Computed values

| formula | symmetry | case | theory | remark | formation energy [eV/atom] |
|---|---|---|---|---|---|
| InAlO3 | R3m | - | MACE-MPA-0+D3(BJ) (machine-learned potential) | - | -2.25 |
| ZrTi₂N₃ | P-3m1, #164 | ordering with P-3m1 symmetry, 17% of pairs unlike | optB86b-vdW | doubtful: it includes the strain energy of another functional's geometry | -1.93 |